Calculated properties

DFT (r2SCAN) run on Hf2TaMoC4 (space group R-3m) finished: enthalpy of formation = -0.78 eV/atom
DFT (r2SCAN) run on Ca3 Hf1 Zn10 (space group Immm, #71) finished: enthalpy of formation = -0.22 eV/atom
DFT (r2SCAN) run on Ag16 Ba2 Li1 (space group R3m, #160) finished: net magnetization = 0.00 μB/atom
r2SCAN+U run on Co8 O32 Os1 S7 (space group Pm, #6) finished: crystallographic density Dx = 4.24 g/cc
DFT (r2SCAN) run on Cr2 N5 Ti2 (space group C2/m, #12) finished: net magnetization = 0.00 μB/atom
DFT (r2SCAN) run on KMnW2O8 (space group C2/c) finished: crystallographic density Dx = 4.92 g/cc, energy relative to competing phases = 50 meV/atom, cohesive energy = 5.83 eV/atom
DFT (r2SCAN) run on La2 S2 Se1 (space group Pnma, #62) finished: crystallographic density Dx = 5.33 g/cc, energy relative to competing phases = -9 meV/atom, cohesive energy = 5.73 eV/atom
DFT (r2SCAN) run on C6 Cl1 S2 Sc6 Ta3 (space group P-3m1, #164) finished: rigidity modulus = 120 GPa, Young's modulus E = 291 GPa
DFT (r2SCAN) run on Ba7 Bi2 O25 V6 (space group P1, #1) finished: enthalpy of formation = -2.82 eV/atom
r2SCAN+rVV10 run on Cu2 Hg1 Pb1 Te4 (space group I-42m, #121) finished: rigidity modulus = 16 GPa, Young's modulus E = 43 GPa
hybrid DFT (HSE06) run on Mg11(CN2)9(OH)2Cl2 (space group P-3m1, #164) finished: computed minimum direct energy gap = 2.73 eV
r2SCAN+rVV10 run on C7 Hf8 Tl2 (space group R-3m, #166) finished: net magnetization = 0.00 μB/atom